Relaxed structures from a DFT study of these cases:
- an N dangling bond (backed by three Ga) with added F near the interface of Al2SiO5 on GaN(0001)
- an N dangling bond (backed by three Ga) near the interface of Al2SiO5 on GaN(0001)

They can include metastable forms and reference structures, such as a clean host or a free molecule. Learned potentials proposed many of the starting structures, and made any amorphous part.

A periodic cell (Al30FGa75H3N75O76Si15, charge -2), relaxed in r2SCAN:
275
Lattice="11.4785 0 0 -0.4415 11.47 0 0.5053 -0.5656 23.5528" pbc="T T T"
N 2.709 3.903 0.036
N 5 6.272 0.024
N 1.007 10.112 0.044
N 3.615 0.907 0.113
N 0.488 1.639 0.062
N 8.103 5.54 0.14
N 10.287 7.833 0.081
N 7.237 8.585 0.067
N 9.389 10.853 0.09
Ga 5.338 1.481 0.402
Ga 8.464 0.7 0.51
Ga 4.489 4.497 0.515
Ga 3.65 7.514 0.54
Ga 2.313 2.126 0.633
Ga 7.589 3.724 0.578
Ga 1.452 5.24 0.592
Ga 9.894 5.997 0.636
Ga 6.708 6.808 0.648
Ga 5.849 9.821 0.57
Ga 2.847 10.61 0.551
Ga 10.741 2.979 0.672
Ga 0.602 8.317 0.653
Ga 8.941 9.065 0.723
Ga -0.308 11.364 0.706
N 8.488 0.67 2.498
N 5.444 1.451 2.48
N 7.61 3.73 2.544
N 4.523 4.476 2.539
N 5.858 9.871 2.545
N 2.29 2.19 2.626
N 10.705 2.963 2.623
N 1.445 5.276 2.572
N 9.843 6.028 2.604
N 6.737 6.8 2.618
N 3.628 7.542 2.55
N 0.569 8.315 2.6
N 2.763 10.581 2.579
N -0.333 11.361 2.641
N 8.956 9.086 2.652
Ga 3.664 0.916 3.111
Ga 6.721 0.186 3.166
Ga 0.554 1.683 3.248
Ga 8.924 2.452 3.176
Ga 5.838 3.213 3.161
Ga 2.765 3.973 3.175
Ga 11.167 4.753 3.213
Ga 8.06 5.515 3.191
Ga 4.953 6.261 3.157
Ga 1.894 7.041 3.221
Ga 10.287 7.807 3.236
Ga 7.164 8.586 3.211
Ga 4.083 9.326 3.172
Ga 1.022 10.1 3.232
Ga 9.368 10.884 3.224
N 6.732 0.172 5.147
N 3.644 0.921 5.138
N 8.933 2.453 5.146
N 5.844 3.225 5.139
N 4.955 6.278 5.138
N 0.546 1.68 5.212
N 2.754 3.981 5.16
N 11.156 4.749 5.174
N 8.059 5.514 5.161
N 1.876 7.051 5.185
N 10.277 7.822 5.195
N 7.167 8.586 5.176
N 4.085 9.338 5.157
N 0.994 10.11 5.198
N 9.374 10.881 5.183
Ga 11.582 -0.102 5.832
Ga 8.491 0.679 5.797
Ga 5.394 1.444 5.765
Ga 2.329 2.193 5.79
Ga 10.699 2.965 5.787
Ga 7.605 3.725 5.769
Ga 4.518 4.5 5.768
Ga 1.446 5.259 5.792
Ga 9.829 6.027 5.778
Ga 6.714 6.79 5.764
Ga 3.652 7.557 5.789
Ga 0.567 8.333 5.827
Ga 8.933 9.092 5.8
Ga 5.837 9.86 5.791
Ga 2.767 10.618 5.799
N 5.386 1.455 7.732
N 7.607 3.726 7.734
N 4.508 4.506 7.733
N 9.836 6.033 7.732
N 6.707 6.793 7.728
N 3.65 7.557 7.747
N 11.568 -0.104 7.811
N 8.502 0.681 7.757
N 2.31 2.195 7.784
N 10.7 2.97 7.75
N 1.441 5.269 7.751
N 0.572 8.352 7.792
N 8.934 9.091 7.764
N 5.831 9.866 7.756
N 2.751 10.61 7.788
Ga 8.053 5.529 8.31
Ga 6.72 0.194 8.352
Ga 3.645 0.915 8.409
Ga 0.53 1.689 8.395
Ga 8.94 2.466 8.383
Ga 5.824 3.24 8.361
Ga 2.758 3.995 8.387
Ga 11.157 4.753 8.357
Ga 4.947 6.275 8.401
Ga 1.895 7.053 8.389
Ga 10.277 7.821 8.367
Ga 7.157 8.576 8.366
Ga 4.073 9.324 8.424
Ga 9.35 10.864 8.439
Ga 0.995 10.134 8.475
N 8.071 5.547 10.243
N 6.714 0.229 10.283
N 5.813 3.262 10.315
N 11.169 4.753 10.314
N 1.897 7.055 10.327
N 10.303 7.815 10.31
N 7.142 8.568 10.312
N 3.638 0.911 10.391
N 0.502 1.686 10.37
N 8.947 2.486 10.353
N 2.743 4.001 10.364
N 4.937 6.257 10.367
N 4.072 9.298 10.384
N 9.302 10.858 10.428
N 0.976 10.17 10.504
Ga 5.402 1.466 10.948
Ga 2.287 2.202 10.89
Ga 7.595 3.791 10.859
Ga 9.83 6.039 10.85
Ga 6.714 6.779 10.897
Ga 5.843 9.885 10.908
Ga 8.435 0.715 11.002
Ga 10.7 3.004 10.98
Ga 4.5 4.505 11.05
Ga 1.437 5.299 10.957
Ga 0.58 8.32 10.95
Ga 8.906 9.017 11.023
Ga 11.477 -0.066 11.073
Ga 3.639 7.525 11.117
Ga 2.816 10.587 11.125
H 9.007 8.658 12.503
O 6.019 10.357 12.617
O 7.556 3.847 12.707
O 9.791 5.684 12.699
O 6.834 6.425 12.689
O 5.447 1.826 12.807
O 2.225 2.108 12.755
O 0.937 8.171 12.763
O 11.057 0.388 12.93
O 8.333 1.113 12.877
O 11.098 3.163 12.888
O 4.162 4.169 12.923
O 1.193 5.456 12.857
O 3.56 7.092 12.898
O 3.312 10.412 12.888
Al 7.091 2.29 13.445
Al 0.609 1.781 13.52
Al 11.144 4.841 13.477
Al 8.187 5.45 13.504
Al 3.859 2.248 13.618
Al 2.149 6.662 13.801
Al 9.484 0.228 13.965
O 8.133 10.121 14.036
Si 6.444 10.097 14.114
Si 0.539 8.823 14.191
Al 6.352 7.056 14.305
O 1.318 10.215 14.415
Si 2.865 10.79 14.379
Si 4.272 4.768 14.459
O 10.482 8.901 14.485
O 3.448 0.888 14.625
O 8.127 7.062 14.623
O 5.934 8.664 14.633
O 8.738 4.493 14.868
O 5.558 5.604 14.852
Al 8.827 8.661 14.883
O 7.02 2.464 15.113
O 2.947 5.528 15.096
O 1.147 7.547 15.089
O 6.451 -0.267 15.177
O 0.763 1.686 15.19
O 4.064 3.262 15.151
O 11.206 5.241 15.241
O 9.661 0.8 15.555
O 3.53 10.268 15.839
Si 9.773 4.752 16.005
O 8.616 9.296 16.437
Al 0.093 6.739 16.451
Al 0.999 0.766 16.573
Si 6.59 2.426 16.617
Al 5.601 -0.353 16.682
O 5.214 1.518 16.839
Al 3.533 2.408 16.777
O 10.127 3.352 16.776
O 1.788 3.5 16.899
O 9.708 6.119 16.912
O 0.731 10.524 16.852
Al 2.789 5.053 16.984
Al 9.429 1.443 17.125
O 2.63 0.948 17.285
O 6.534 3.85 17.324
O 1.471 6.184 17.418
O 11.135 8.125 17.412
Al 2.632 10.625 17.393
O 7.652 1.539 17.539
Al 0.25 3.217 17.649
O 6.732 6.802 17.648
O 3.896 6.563 17.659
O 3.949 3.855 17.817
O 6.521 10.15 17.8
O 11.319 1.38 17.886
Si 8.138 9.727 17.868
Si 0.371 9.396 17.981
Al 8.436 6.731 18.211
O 2.012 9.04 18.194
O 4.186 10.795 18.214
O 9.341 -0.259 18.29
Si 5.351 6.874 18.466
Al 2.444 7.317 18.464
Al 5.48 4.031 18.697
O 8.442 8.438 18.812
O 11.314 4.136 19.044
O 9.182 2.548 19.161
O 8.853 5.302 19.203
O 4.94 8.274 19.181
Al 5.393 10.017 19.224
O 11.208 10.179 19.194
Al 10.745 0.154 19.289
Al 7.557 1.75 19.453
O 5.438 5.597 19.506
Si 9.775 4.061 19.578
O 6.153 2.797 19.786
O 2.056 6.929 20.049
O 7.113 0.124 20.056
O 10.675 0.895 20.924
F 3.649 1.737 20.948
O 5.372 9.949 21.053
O 10.139 3.76 21.198
O 1.651 -0.442 21.268
O 7.828 2.147 21.291
O 1.287 2.624 21.328
O 2.28 4.71 21.319
O 9.37 7.282 21.317
O 8.027 9.776 21.341
O 6.302 7.432 21.365
O 2.934 9.005 21.365
Si 6.444 3.226 21.522
O 4.854 3.927 21.508
O 7.137 4.69 21.479
Al 5.631 5.714 21.516
O 0.228 5.987 21.472
Si 2.434 6.321 21.494
O 4.049 6.65 21.507
O 0.241 8.598 21.459
Si 6.76 10.745 21.485
Al 0.463 4.212 21.601
Al 4.62 8.383 21.582
Al 0.91 1.006 21.747
Al 9.535 2.133 21.657
Al 3.176 3.199 21.666
Al 7.882 8.061 21.709
Si 1.524 9.563 21.819
Si 10.856 7.287 21.868
H 9.901 10.21 22.623
H 8.493 4.986 22.667
N 7.203 -0.357 23.244
N 6.354 2.71 23.341
N 2.321 6.495 23.38
N 9.495 1.919 23.51
N 11.684 4.157 23.546
N 4.636 8.718 23.518

A periodic cell (Al30FGa75H3N75O76Si15, charge -1, net moment 1 μB), relaxed in r2SCAN:
275
Lattice="11.4785 0 0 -0.4415 11.47 0 0.5053 -0.5656 23.5528" pbc="T T T"
N 0.491 1.647 0.049
N 5.003 6.268 0.011
N 1.004 10.114 0.033
N 2.706 3.931 0.075
N 8.103 5.543 0.123
N 10.287 7.833 0.071
N 7.239 8.585 0.054
N 9.394 10.854 0.076
N 3.624 0.905 0.256
Ga 5.425 1.509 0.433
Ga 8.478 0.703 0.501
Ga 4.494 4.509 0.538
Ga 3.653 7.505 0.526
Ga 7.599 3.733 0.566
Ga 1.439 5.267 0.605
Ga 9.895 5.995 0.624
Ga 6.71 6.809 0.639
Ga 5.857 9.814 0.562
Ga 2.825 10.515 0.571
Ga 2.25 2.193 0.669
Ga 10.726 2.988 0.662
Ga 0.592 8.312 0.653
Ga 8.941 9.065 0.714
Ga -0.312 11.368 0.7
N 8.484 0.674 2.486
N 5.424 1.449 2.459
N 7.607 3.729 2.531
N 4.522 4.482 2.544
N 3.626 7.548 2.538
N 5.856 9.872 2.534
N 2.294 2.186 2.625
N 10.705 2.966 2.611
N 1.44 5.282 2.578
N 9.841 6.029 2.591
N 6.736 6.802 2.606
N 0.569 8.322 2.594
N 8.955 9.09 2.641
N 2.766 10.597 2.561
N -0.335 11.367 2.63
Ga 6.724 0.18 3.161
Ga 3.658 0.919 3.165
Ga 8.923 2.455 3.174
Ga 5.839 3.224 3.161
Ga 2.763 3.987 3.185
Ga 11.161 4.757 3.216
Ga 8.059 5.518 3.187
Ga 4.955 6.271 3.161
Ga 1.893 7.048 3.225
Ga 10.283 7.808 3.233
Ga 7.166 8.585 3.208
Ga 4.09 9.324 3.173
Ga 1.011 10.104 3.232
Ga 9.364 10.885 3.221
Ga 0.542 1.685 3.253
N 6.728 0.177 5.132
N 3.643 0.923 5.145
N 8.932 2.455 5.138
N 5.841 3.223 5.128
N 4.953 6.282 5.134
N 4.08 9.343 5.146
N 0.545 1.684 5.206
N 2.752 3.982 5.157
N 11.153 4.751 5.17
N 8.056 5.516 5.152
N 1.875 7.055 5.181
N 10.275 7.824 5.187
N 7.165 8.59 5.167
N 0.995 10.114 5.188
N 9.373 10.883 5.175
Ga 11.58 -0.099 5.834
Ga 8.489 0.682 5.794
Ga 5.398 1.447 5.775
Ga 2.322 2.2 5.803
Ga 10.695 2.969 5.789
Ga 7.605 3.728 5.768
Ga 4.517 4.503 5.769
Ga 1.442 5.264 5.794
Ga 9.826 6.03 5.778
Ga 6.713 6.793 5.765
Ga 3.651 7.559 5.792
Ga 0.564 8.335 5.827
Ga 8.932 9.094 5.799
Ga 5.836 9.862 5.788
Ga 2.764 10.614 5.812
N 8.499 0.683 7.749
N 5.385 1.457 7.73
N 10.699 2.971 7.746
N 7.604 3.727 7.727
N 4.507 4.507 7.728
N 1.44 5.271 7.747
N 9.834 6.035 7.727
N 6.706 6.795 7.723
N 3.649 7.56 7.744
N 5.829 9.868 7.748
N 11.567 -0.102 7.804
N 2.309 2.197 7.783
N 0.571 8.354 7.786
N 8.932 9.092 7.757
N 2.75 10.612 7.787
Ga 8.052 5.53 8.31
Ga 6.72 0.194 8.352
Ga 3.644 0.918 8.413
Ga 0.527 1.691 8.397
Ga 8.938 2.468 8.382
Ga 5.824 3.243 8.364
Ga 2.756 3.999 8.391
Ga 11.156 4.755 8.358
Ga 4.946 6.277 8.401
Ga 1.893 7.055 8.391
Ga 10.276 7.822 8.367
Ga 7.155 8.578 8.365
Ga 4.072 9.325 8.427
Ga 9.348 10.865 8.436
Ga 0.993 10.134 8.477
N 8.07 5.547 10.24
N 6.712 0.228 10.279
N 8.946 2.487 10.347
N 5.812 3.263 10.313
N 11.167 4.754 10.312
N 1.895 7.056 10.326
N 10.303 7.815 10.307
N 7.141 8.569 10.307
N 3.638 0.913 10.388
N 0.501 1.687 10.367
N 2.742 4.002 10.364
N 4.936 6.258 10.364
N 4.07 9.299 10.383
N 9.302 10.858 10.42
N 0.975 10.171 10.5
Ga 5.402 1.466 10.948
Ga 2.286 2.203 10.891
Ga 7.594 3.792 10.858
Ga 9.829 6.04 10.852
Ga 6.714 6.779 10.895
Ga 5.843 9.885 10.907
Ga 8.434 0.715 10.995
Ga 10.698 3.004 10.98
Ga 1.435 5.3 10.959
Ga 0.579 8.32 10.952
Ga 8.905 9.018 11.019
Ga 11.477 -0.066 11.067
Ga 4.5 4.506 11.05
Ga 3.638 7.525 11.117
Ga 2.815 10.589 11.124
H 9.007 8.658 12.499
O 6.015 10.357 12.616
O 7.556 3.843 12.705
O 9.789 5.681 12.699
O 6.831 6.422 12.685
O 5.447 1.824 12.806
O 2.227 2.101 12.754
O 0.941 8.176 12.764
O 11.062 0.383 12.921
O 8.334 1.107 12.867
O 11.098 3.161 12.885
O 4.16 4.168 12.921
O 1.189 5.457 12.857
O 3.56 7.09 12.896
O 3.31 10.433 12.888
Al 7.094 2.285 13.441
Al 0.608 1.779 13.518
Al 11.142 4.838 13.479
Al 8.185 5.447 13.504
Al 3.86 2.249 13.616
Al 2.146 6.663 13.799
Al 9.487 0.214 13.943
O 8.13 10.113 14.032
Si 6.442 10.094 14.111
Si 0.539 8.826 14.192
Al 6.349 7.055 14.299
O 1.322 10.216 14.422
Si 2.865 10.798 14.381
Si 4.273 4.771 14.456
O 10.482 8.908 14.483
O 3.449 0.897 14.641
O 8.125 7.058 14.619
O 5.929 8.662 14.631
O 8.735 4.488 14.869
O 5.559 5.604 14.851
Al 8.827 8.655 14.876
O 7.032 2.455 15.11
O 4.069 3.264 15.149
O 2.947 5.527 15.097
O 1.141 7.546 15.089
O 6.454 -0.269 15.174
O 0.764 1.688 15.189
O 11.202 5.235 15.246
O 9.671 0.785 15.531
O 3.533 10.273 15.842
Si 9.766 4.75 16.007
Al 0.089 6.739 16.448
O 8.614 9.275 16.438
Al 1.006 0.769 16.57
Si 6.601 2.427 16.613
Al 5.595 -0.358 16.672
O 5.227 1.517 16.844
Al 3.54 2.401 16.76
O 10.114 3.35 16.791
O 1.783 3.498 16.9
O 9.703 6.117 16.915
O 0.733 10.527 16.857
Al 2.783 5.048 16.975
Al 9.438 1.423 17.091
O 2.634 0.95 17.294
O 6.544 3.852 17.321
O 1.467 6.178 17.417
O 11.136 8.123 17.42
Al 2.63 10.623 17.393
O 7.674 1.553 17.54
Al 0.245 3.22 17.65
O 3.896 6.573 17.667
O 6.727 6.809 17.666
O 3.948 3.851 17.811
O 6.519 10.144 17.796
O 11.311 1.379 17.88
Si 8.137 9.72 17.863
Si 0.37 9.398 17.983
Al 8.437 6.737 18.211
O 2.011 9.039 18.199
O 4.185 10.794 18.217
O 9.343 -0.264 18.276
Si 5.346 6.876 18.478
Al 2.432 7.313 18.458
Al 5.48 4.032 18.683
O 8.439 8.442 18.824
O 11.321 4.129 19.06
O 9.179 2.554 19.222
O 8.86 5.313 19.213
O 4.941 8.272 19.223
Al 5.397 10.019 19.218
O 11.213 10.184 19.2
Al 10.745 0.156 19.275
Al 7.555 1.751 19.441
O 5.43 5.591 19.511
Si 9.778 4.072 19.591
O 6.133 2.779 19.776
O 7.125 0.119 20.043
O 2.063 6.931 20.051
O 10.689 0.903 20.916
O 5.372 9.964 21.057
O 10.152 3.771 21.213
O 1.668 -0.439 21.271
O 7.801 2.13 21.303
O 1.347 2.613 21.291
O 2.291 4.705 21.339
O 9.375 7.272 21.31
O 8.032 9.778 21.348
F 3.718 1.58 21.447
O 6.307 7.425 21.36
O 2.943 9.017 21.366
Si 6.428 3.211 21.509
O 4.835 3.9 21.488
O 7.121 4.672 21.471
Al 5.625 5.707 21.5
O 0.251 5.99 21.472
Si 2.428 6.319 21.494
O 4.046 6.646 21.512
Al 4.63 8.373 21.536
O 0.24 8.599 21.451
Si 6.768 10.748 21.474
Al 9.524 2.14 21.622
Al 0.48 4.207 21.58
Al 0.913 1.009 21.729
Al 3.177 3.189 21.723
Al 7.888 8.057 21.693
Si 1.523 9.557 21.801
Si 10.861 7.283 21.859
H 9.903 10.21 22.609
H 8.497 4.989 22.651
N 7.202 -0.353 23.239
N 6.344 2.716 23.347
N 2.32 6.505 23.382
N 9.493 1.92 23.486
N 11.692 4.155 23.533
N 4.644 8.714 23.499

A periodic cell (Al30FGa75H3N75O76Si15), relaxed in r2SCAN:
275
Lattice="11.4785 0 0 -0.4415 11.47 0 0.5053 -0.5656 23.5528" pbc="T T T"
N 0.479 1.663 0.05
N 7.233 8.61 0.041
N 0.999 10.145 0.02
N 3.608 0.968 0.112
N 2.69 3.95 0.093
N 8.093 5.56 0.087
N 10.282 7.853 0.06
N 9.387 10.872 0.07
Ga 8.47 0.722 0.497
Ga 5.448 1.528 0.504
Ga 7.59 3.747 0.55
Ga 3.65 7.527 0.519
Ga 10.697 3.007 0.649
Ga 4.506 4.513 0.556
Ga 1.416 5.303 0.622
Ga 9.887 6.012 0.608
Ga 6.701 6.825 0.616
Ga 0.584 8.339 0.644
Ga 5.85 9.837 0.558
Ga 2.819 10.53 0.563
Ga 2.205 2.227 0.729
Ga 8.934 9.082 0.715
Ga -0.327 11.381 0.707
N 8.478 0.692 2.479
N 5.41 1.46 2.478
N 7.605 3.746 2.515
N 4.516 4.502 2.539
N 3.624 7.567 2.52
N 5.852 9.889 2.524
N 2.766 10.632 2.531
N 2.292 2.201 2.64
N 10.699 2.984 2.595
N 1.434 5.303 2.576
N 9.836 6.045 2.569
N 6.728 6.816 2.576
N 0.569 8.343 2.58
N 8.951 9.105 2.633
N -0.34 11.385 2.627
Ga 6.725 0.192 3.17
Ga 3.654 0.933 3.196
Ga 8.917 2.473 3.172
Ga 5.84 3.245 3.166
Ga 2.76 4.012 3.198
Ga 11.151 4.774 3.214
Ga 8.054 5.535 3.177
Ga 4.952 6.293 3.163
Ga 1.891 7.071 3.223
Ga 10.281 7.823 3.226
Ga 7.16 8.598 3.199
Ga 4.086 9.346 3.165
Ga 1.011 10.124 3.227
Ga 9.357 10.9 3.221
Ga 0.526 1.702 3.263
N 6.727 0.19 5.129
N 8.93 2.47 5.129
N 5.84 3.239 5.123
N 8.055 5.532 5.136
N 4.952 6.297 5.124
N 4.077 9.359 5.131
N 3.64 0.937 5.152
N 0.542 1.7 5.203
N 2.75 3.998 5.155
N 11.151 4.766 5.16
N 1.876 7.07 5.171
N 10.276 7.837 5.174
N 7.162 8.601 5.153
N 0.997 10.129 5.176
N 9.372 10.897 5.167
Ga 11.58 -0.087 5.832
Ga 8.49 0.696 5.792
Ga 5.4 1.463 5.777
Ga 2.318 2.216 5.81
Ga 10.692 2.985 5.79
Ga 7.605 3.745 5.765
Ga 4.517 4.519 5.772
Ga 1.438 5.281 5.794
Ga 9.824 6.045 5.774
Ga 6.714 6.807 5.763
Ga 3.65 7.575 5.79
Ga 0.564 8.35 5.822
Ga 8.93 9.105 5.792
Ga 5.834 9.873 5.784
Ga 2.763 10.625 5.817
N 8.502 0.694 7.742
N 5.387 1.469 7.724
N 10.701 2.984 7.739
N 7.606 3.74 7.718
N 4.508 4.519 7.723
N 1.441 5.283 7.741
N 9.836 6.046 7.717
N 6.709 6.804 7.714
N 3.65 7.571 7.736
N 8.935 9.101 7.746
N 5.83 9.876 7.738
N 11.571 -0.091 7.795
N 2.311 2.211 7.779
N 0.574 8.365 7.776
N 2.753 10.622 7.781
Ga 6.721 0.203 8.344
Ga 8.056 5.542 8.306
Ga 3.646 0.928 8.409
Ga 0.528 1.703 8.394
Ga 8.94 2.48 8.375
Ga 5.827 3.256 8.361
Ga 2.758 4.012 8.392
Ga 11.157 4.768 8.358
Ga 4.949 6.289 8.399
Ga 1.895 7.066 8.388
Ga 10.279 7.832 8.362
Ga 7.159 8.587 8.359
Ga 4.075 9.334 8.425
Ga 9.352 10.873 8.427
Ga 0.996 10.144 8.473
N 8.077 5.556 10.233
N 6.715 0.234 10.267
N 8.951 2.496 10.336
N 5.817 3.272 10.307
N 11.172 4.762 10.309
N 1.901 7.062 10.322
N 10.31 7.821 10.3
N 7.147 8.576 10.299
N 3.642 0.921 10.379
N 0.506 1.698 10.358
N 2.746 4.012 10.361
N 4.942 6.267 10.358
N 4.074 9.306 10.377
N 9.311 10.864 10.406
N 0.983 10.177 10.489
Ga 5.407 1.473 10.936
Ga 2.292 2.211 10.885
Ga 7.601 3.802 10.851
Ga 9.834 6.048 10.853
Ga 6.721 6.787 10.89
Ga 0.585 8.328 10.946
Ga 5.848 9.89 10.898
Ga 8.441 0.72 10.969
Ga 10.702 3.012 10.976
Ga 4.505 4.515 11.046
Ga 1.438 5.308 10.959
Ga 8.912 9.024 11.008
Ga 11.488 -0.059 11.052
Ga 3.644 7.531 11.114
Ga 2.82 10.597 11.116
H 9.02 8.662 12.488
O 6.02 10.356 12.607
O 2.238 2.098 12.747
O 7.57 3.842 12.698
O 9.796 5.684 12.7
O 6.844 6.421 12.677
O 8.348 1.098 12.839
O 5.456 1.824 12.795
O 0.958 8.185 12.755
O 11.085 0.381 12.905
O 11.105 3.164 12.882
O 4.166 4.171 12.916
O 1.193 5.461 12.861
O 3.573 7.088 12.893
O 3.315 10.444 12.881
Al 7.109 2.275 13.412
Al 0.618 1.783 13.512
Al 11.145 4.84 13.483
Al 8.193 5.441 13.504
Al 3.87 2.248 13.605
Al 2.16 6.663 13.794
Al 9.504 0.197 13.898
O 8.141 10.104 14.018
Si 6.454 10.091 14.099
Si 0.553 8.829 14.184
Al 6.356 7.056 14.285
Si 4.285 4.771 14.45
O 1.335 10.218 14.429
Si 2.876 10.803 14.375
O 10.495 8.898 14.477
O 3.464 0.901 14.645
O 8.132 7.049 14.62
O 5.941 8.662 14.627
O 5.57 5.606 14.846
O 8.756 4.482 14.871
Al 8.838 8.647 14.861
O 7.084 2.428 15.081
O 4.09 3.26 15.139
O 2.958 5.524 15.101
O 1.159 7.549 15.082
O 6.473 -0.268 15.161
O 0.788 1.721 15.184
O 11.203 5.246 15.257
O 9.722 0.77 15.479
O 3.551 10.279 15.838
Si 9.769 4.759 16.021
Al 0.101 6.752 16.431
O 8.634 9.262 16.429
Al 1.05 0.807 16.563
Si 6.651 2.445 16.579
Al 5.608 -0.362 16.651
Al 3.601 2.403 16.746
O 5.286 1.524 16.841
O 10.117 3.369 16.84
O 1.783 3.51 16.939
O 9.701 6.119 16.94
O 0.755 10.562 16.862
Al 9.486 1.403 17.023
Al 2.788 5.049 16.968
O 6.581 3.891 17.24
O 2.674 0.971 17.297
O 1.467 6.181 17.417
O 11.153 8.14 17.401
Al 2.65 10.633 17.387
O 7.754 1.601 17.512
Al 0.252 3.238 17.686
O 3.895 6.595 17.694
O 6.72 6.793 17.724
O 3.99 3.872 17.772
Si 8.147 9.718 17.844
O 6.53 10.139 17.767
O 11.319 1.39 17.874
Si 0.382 9.417 17.967
Al 8.442 6.741 18.225
O 2.02 9.054 18.194
O 4.203 10.804 18.212
O 9.351 -0.258 18.256
Al 2.415 7.324 18.449
Si 5.331 6.889 18.516
Al 5.537 4.058 18.62
O 8.442 8.452 18.826
O 11.34 4.1 19.144
O 8.857 5.311 19.247
Al 5.431 10.053 19.212
O 11.219 10.19 19.192
Al 10.753 0.162 19.253
O 4.952 8.292 19.267
Al 7.577 1.72 19.38
O 9.195 2.538 19.358
O 5.404 5.579 19.547
Si 9.777 4.078 19.632
O 6.235 2.807 19.657
O 7.087 0.098 19.982
O 2.053 6.957 20.051
O 10.698 0.914 20.907
O 5.366 9.995 21.064
O 1.682 -0.412 21.252
O 7.725 2.024 21.325
O 1.456 2.563 21.291
O 10.132 3.788 21.264
O 2.267 4.751 21.329
O 9.364 7.311 21.297
O 6.342 7.485 21.34
O 8.041 9.857 21.349
O 4.696 3.251 21.372
O 0.213 6.01 21.448
O 0.227 8.628 21.444
O 2.926 9.014 21.361
Si 6.349 3.073 21.475
O 6.933 4.578 21.473
Al 5.693 5.83 21.481
Si 2.435 6.369 21.492
O 4.064 6.654 21.491
Al 4.621 8.412 21.504
Si 6.75 10.799 21.471
Al 9.473 2.135 21.567
Al 0.453 4.241 21.554
Al 0.865 0.991 21.741
Al 7.911 8.138 21.689
Al 3.054 3.265 21.793
Si 10.849 7.31 21.848
Si 1.512 9.578 21.79
F 4.053 0.593 22.199
H 8.528 5.002 22.619
H 9.895 10.229 22.604
N 7.18 -0.334 23.247
N 6.335 2.714 23.377
N 2.316 6.532 23.364
N 9.48 1.932 23.45
N 11.695 4.168 23.508
N 5.487 5.703 23.509
N 4.639 8.735 23.478
